Calculated properties

K2Na2SSe (space group P4mm) / MS2 / formation energy: -1.18 eV per atom
Ag2In2Se3S (space group Pm), +2% strain along [010], no Poisson relaxation / LAK / DOS near E_F (about ±0.2 eV): 0.034 states/eV per atom
stannite Cu2ZnSnSe4 / PBEsol / lowest ω_opt(Γ) (< 0 if imaginary): 56.10 cm⁻¹
CsPbBr3 (space group I4/mcm) / HSE06 / calculated bandgap: 2.52 eV